DFT results

Formula & Space group & System & Method & Remark & Result \\
\hline
copper mercury aluminum telluride CuHgAlTe3 & C222 & - & r2SCAN+rVV10 & - & modulus of rigidity 20 GPa; elastic modulus 54 GPa \\
dysprosium ruthenium gallium silicide Dy2Ru2GaSi3 & P21/m & - & r2SCAN & - & modulus of rigidity 62 GPa; elastic modulus 160 GPa \\
tungsten nitride WN2 & P6422 & (20-21) surface & r2SCAN & - & surface energy σ 1.4 J/m^2 \\
Ca5V4O15 & P321 & - & r2SCAN & - & ε_elec from r2SCAN 6.04 \\
C14 HfAl2 & P63/mmc & (11-20) surface & r2SCAN & - & electron work function 4.3 eV \\
B14O & R3m & - & r2SCAN & - & ΔHf -0.1 eV atom⁻¹ \\
lithium gallium nitride Li3Ga3N4 & I-42m & (111) surface & r2SCAN & may be polar & surface energy σ 1.1 J/m^2 \\
titanium aluminum boride Ti7Al3B20 & P6/mmm & - & r2SCAN & - & density ρ 4.12 g/cm^3; formation energy with respect to competing phases 17 meV per atom; crystal binding energy relative to isolated atoms 6.36 eV atom⁻¹; total DOS at the Fermi energy 0.14 per eV per atom \\